First-principles data

r2SCAN on HSE06 geometries gives Sr on Hf's site next to Sr on Hf's site in HfZrO4 in Pc (polar orthorhombic phase, Hf and Zr in alternate (001) planes, charge -1, spin 1/2, about C1 symmetry, nucleus: Sr with 8 O at 2.22 to 2.70 Å, part of the defect, 2.28 Å from the atom with the most spin) (remark: this charge is never the stable one; the sign means little, as η is near 1) a quadrupole coupling eQVzz/h of ⁸⁷Sr of 49.8 MHz.
r²SCAN predicts that a substitutional nickel impurity at the silicon site in sinoite (Si2N2O) (spin-polarized, total moment 4 μB at charge state 0 and 3 μB at charge state -1) (remark: the spin is unsure; such energies were too low in their lab check) has a vertical emission energy if radiative (electron capture at charge 0) of 4.22 eV, a vertical photoionization energy (electron release from charge -1) of 5.33 eV, a vertical emission energy if radiative (hole capture at charge -1) of 0.30 eV and a vertical photoionization energy (hole release from charge 0) of 1.41 eV.
LAK on r2SCAN geometries predicts that zinc-doped 4H-SiC (P6_3mc) containing 1.3×10²¹ cm⁻³ of substitutional Zn_Si (2.78% of that sublattice) (periodically repeated neutral dopants, h site coordinated by 4 C, r2SCAN lattice constants of the pristine host, site symmetry 3m, no SOC) (remark: not checked against measurements; another form is close in energy, and other methods may prefer it; the valence band edge is ill-defined) has a shift on doping of the lowest level into which the valence band edge splits (majority spin) of -0.279 eV, a spectral weight of the lowest level into which the valence band edge splits (majority spin) of 39 %, a shift on doping of the second-lowest level into which the valence band edge splits (majority spin) of 0.220 eV and a spectral weight of the second-lowest level into which the valence band edge splits (majority spin) of 58 %.
rev-vdW-DF2 predicts that monolayer GaSe on a polar monolayer of α-In2Se3-type In2Te3 (2×2 on √3×√3 cells, rotated by 30°, the polar layer strained to fit, the polar layer's dipole towards GaSe, which lies on its fourfold side) (remark: not checked against measurements; sensitive to the choice of valence shells) has an interlayer binding energy of 12.26 meV/Å² and an interlayer spacing between the facing atomic planes of 3.570 Å.
G0W0@ωB97X-D3(BJ)//ωB97X-D3(BJ) gives gaseous SiMe3(NEtMe) (name: (ethylmethylamino)trimethylsilane) a binding energy of occupied level 13 (counted from the highest, with levels of like energy grouped) of 19.6 eV.
r2SCAN+rVV10 predicts that a wurtzite Al0.67Sc0.33N(0001) capacitor with short-circuited W(110) electrodes (8 cation planes thick, ordered alloy with zigzag chains of the rarer cation, bcc W strained to fit the film, abrupt single-domain model, with 2/3 N added for each outermost cation at its top interface, polarized away from the top interface) (remark: not checked against measurements; an electrode reconstructed) has an out-of-plane electric field in the film (negative if it opposes the polarization) of -2.7 MV/cm.
rev-vdW-DF2 gives an ordered monolayer of the thiol C6H5F9S (R-SH → RS* + ½ H2, R = 1H,1H,2H,2H-perfluorohexyl) on bare Ir(111) (3.14 molecules per nm², 2 per cell) (remark: not checked against measurements) a work function of the uncoated surface of 5.79 eV.
HSE predicts that a substitutional hafnium impurity at the aluminum site neighboring a substitutional germanium impurity at the aluminum site in sapphire (Al2O3) (charge +1, spin 1/2, about C3 symmetry, nucleus: Al with 6 O at 1.83 to 2.05 Å, 2.92 Å from the atom with the most spin, mean of 3 alike) (remark: this charge is never the stable one) has a net spin on the atom (in its Voronoi cell) of -0.001 electrons and a net p spin on the atom (in its PAW sphere) of -0.001 electrons.
harmonic transition-state theory on RPBE//rev-vdW-DF2 gives the reaction Pt(MeCp)(CH3)2* → Pt(CH3)2* + (MeCp)* on Pt(111) (remark: an adsorbate's ring lies on the surface, and has nearly left its metal) a log10 of the forward rate constant in s⁻¹ (200 °C) of 11.2, a log10 of the forward rate constant in s⁻¹ (300 °C) of 11.6 and a log10 of the forward rate constant in s⁻¹ (400 °C) of 12.0.
r2SCAN on HSE06 geometries predicts that a substitutional magnesium impurity at the silicon site neighboring a substitutional boron impurity at the silicon site in beta-Si3N4 (charge 0, spin 1/2, about C1 symmetry, nucleus: Mg with 4 N at 1.90 to 2.06 Å, part of the defect, 2.06 Å from the atom with the most spin) (remark: the isotropic part lacks core polarization) has an isotropic ²⁵Mg hyperfine coupling a of 2.22 MHz and an axial ²⁵Mg hyperfine coupling b (A∥ = a + 2b) of -0.54 MHz.
LC-ωPBE-D3(BJ)/SMD//B3LYP-D4 predicts that the cleavage of the In–O bond by H3PO4 in water for the InCl2(H2O)-OIn(OH)2(H2O) cluster model of In2O3 (3 additional explicit H₂O, etchant at 1 mol L⁻¹, path starting with binding of the new group at the metal center) (remark: this method missed its lab check; includes the metal's uptake of water; the metal may hold too few waters; forms with a further bridge, which can be much lower, were left out) has a Gibbs energy of the reactant complex relative to the separated reactants (25 °C) of -51.3 kJ/mol, a Gibbs energy of the intermediate relative to the separated reactants (with the bond whole and a new group other than water on the metal, 25 °C) of -90.3 kJ/mol, a Gibbs energy of the second transition state relative to the separated reactants (In-O breaks and H transfer, 25 °C) of -57.9 kJ/mol and a Gibbs energy of the product complex relative to the separated reactants (25 °C) of -71.9 kJ/mol.
harmonic transition-state theory on rev-vdW-DF2 gives the surface reaction NH3* → NH2* + H* over Ru(10-15) at a Me-amd coverage of 2.4 per nm² (1.69 nm² cell, Me-amd: N,N'-dimethylacetamidinate) (remark: this method missed its lab check on clean surfaces' barriers) a log10 of the forward rate constant in s⁻¹ (200 °C) of 3.4, a log10 of the forward rate constant in s⁻¹ (300 °C) of 5.1, a log10 of the forward rate constant in s⁻¹ (400 °C) of 6.3 and a log10 of the backward rate constant in s⁻¹ (300 °C, per site at unit coverages) of 0.0.
HSE06 (partly with r2SCAN force constants) + T-matrix and Boltzmann transport predicts that interstitial Al in beta-Ga2O3 in C2/m (charge +3, no free-carrier scattering, 1e20 defects/cm³) (remark: the same calculation in r2SCAN missed its lab check on dopants that give free carriers; the defect's scattering is probably a little low) has a mean phonon-defect scattering rate (1.5 THz) of 27 ns⁻¹, a mean phonon-defect scattering rate (2 THz) of 120 ns⁻¹, a mean phonon-defect scattering rate (3 THz) of 240 ns⁻¹, a mean phonon-defect scattering rate (4 THz) of 180 ns⁻¹ and a mean phonon-defect scattering rate (6 THz) of 180 ns⁻¹.
transition-state theory on r2SCAN+rVV10 predicts that the reaction AsH3(g) + Cl* → AsH2* + HCl(g) (exchange with a surface group; the molecule's H atom bonds to the surface group's Cl atom, and the rest of the molecule stays on the surface) at a surface Ga atom at the trench's edge on β2 phase of the otherwise clean GaAs(001)-(2×4) surface (H on an adjacent As, 2.55 nm² surface cell) (remark: not checked against measurements) has a log10 of the rate of crossing the barrier in s⁻¹ (from the gas at 1 Torr, per free site, 400 °C) of -6.2, a log10 of the rate of crossing the barrier in s⁻¹ (from the gas at 1 Torr, per free site, 550 °C) of -4.4, a log10 of the rate of crossing the barrier in s⁻¹ (from the gas at 1 Torr, per free site, 700 °C) of -3.2, a log10 of the rate constant of crossing the barrier in s⁻¹ (from the adsorbed state, 400 °C) of -1.0, a log10 of the rate constant of crossing the barrier in s⁻¹ (from the adsorbed state, 550 °C) of 1.6 and a log10 of the rate constant of crossing the barrier in s⁻¹ (from the adsorbed state, 700 °C) of 3.4.
ωB97X-D3(BJ) predicts that the prereaction complex for the ligand exchange MoO2F2(g) + SiH(CH3)3(g) → MoH(O)2F(g) + SiF(CH3)3(g) (S = 0) has a Mo-F distance (bond that the reaction breaks) of 1.86 Å, a Mo-F Mayer bond order (bond that the reaction breaks) of 0.79, a Si-H distance (bond that the reaction breaks) of 1.51 Å, a Si-H Mayer bond order (bond that the reaction breaks) of 0.77, a Mo-H distance (bond that the reaction forms) of 2.31 Å and a Mo-H Mayer bond order (bond that the reaction forms) of 0.17.
r²SCAN gives a substitutional yttrium impurity at the titanium site in tetragonal BaTiO3 in P4mm (remark: the perfect host is probably unstable at 0 K) a distance from the Y atom to its nearest neighbour, O (charge +1) of 2.15 Å and a displacement of the Y atom from the lattice site (charge +1) of 0.07 Å.
ωB97X-D3(BJ) predicts that the reactant complex of the gas-phase ligand exchange Cu(hfac)(cod) + BH3 → CuH(cod) + BH2OC(CF3)(CHC(CF3)(O)) (singlet; cod: 1,5-cyclooctadiene, hfac: hexafluoroacetylacetonate) has an entropy at 298 K and 1 bar relative to the separated reactants of -152.3 J/(mol K) and a total Hirshfeld charge on the first reactant's atoms of 0.38 e.
ωB97M-V/C-PCM//B3LYP-D4 gives Ge-Ge bond oxidation by ClO⁻ in water (Ge cluster model GeH2(OH)-GeH3) (stepwise oxidative pathway, 1 M etchant, 3 added explicit waters) (remark: this method missed its lab check; no saddle was found, so a constrained structure stands in for it; in ωB97M-V/SMD it lies below a neighboring minimum, so is no barrier from that side) a Gibbs energy of the first transition state relative to the separated reactants (Ge-O forms, 25 °C) of 30.5 kJ/mol.
r2SCAN+rVV10//rev-vdW-DF2 predicts that NbF5 adsorbed on Si-terminated NbSi2(10-12) precovered with 7.8 Cl per nm² (1.53 nm² cell) (remark: the same calculation in rev-vdW-DF2 missed its lab check on clean surfaces; the surface itself rearranges; the layer rearranges into a lower form than its reference; a ligand has nearly left the adsorbed molecule; the layer has a lower arrangement that the search missed; it binds differently on the clean surface) has a change in adsorption energy from the clean surface (positive if weaker) of 0.41 eV.
one-shot HSE06 on r2SCAN+rVV10 orbitals and geometries gives c-CeO2(100) (fluorite, Fm-3m, free-standing slab, 6 cation layers) (-2% equibiaxial strain, adsorbate-free) (remark: not checked against measurements) a surface energy (mean of both faces, relative to the equally strained crystal) of 1.5 J/m², an energy relative to the bulk cubic (fluorite, Fm-3m) phase without strain of 463.6 meV per cation and an energy of the equally strained crystal that it was cut from relative to the bulk cubic (fluorite, Fm-3m) phase without strain of 18.4 meV per cation.
DD-PBE0 on HSE06 geometries predicts that a carbon-vacancy complex in Ge (at the measured lattice, charge -1, spin 1/2, about Cs symmetry, nucleus: Ge with 4 Ge at 2.44 to 2.45 Å, 6.43 Å from the atom with the most spin) (remark: sensitive to the k-mesh) has a net spin on the atom (in its Voronoi cell) of 0.011 electrons.
HSE gives a germanium vacancy close to the interface between SiO2 and Si0.75Ge0.25(110) strained to the Si lattice constant (8.7 Å deep in Si0.75Ge0.25 from interface 1, site coordinated by 2 Ge and 2 Si) (remark: one site in one model; this method missed its lab check) a transition level above valence band of amorphous SiO2 (-1/-2) of 4.67 eV and a transition level below conduction band of amorphous SiO2 (-1/-2) of 2.81 eV.
RPBE//rev-vdW-DF2 predicts that the reaction Si3H8* → SiH3SiH2* + SiH3* on Ni/Si-terminated NiSi(111) precovered with 0.6 iPr-dad per nm² (1.54 nm² cell, iPr-dad: 1,4-diisopropyl-1,4-diazabutadiene) (remark: not checked against measurements; an adsorbed state may be short-lived) has a reaction energy (each species adsorbed separately) of -1.40 eV.
r2SCAN with a full core hole predicts that an O atom (neighbours Ga at 1.91 Å (which has 4 O), Zn at 2.02 Å (4 O), Zn at 2.07 Å (4 O), In at 2.21 Å (6 O)) in amorphous In-Ga-Zn-O (In:Ga:Zn = 2:1:3) (quenched structure 3, no defects, broadening of 1 eV, energy axis shifted so the ZnO peak matches experiment) (remark: not checked against measurements; a learned potential made the glass) has a peak cross-section of the O K-edge absorption (1st of 2 peaks) of 1.23 Mb and a peak cross-section of the O K-edge absorption (2nd of 2 peaks) of 1.02 Mb.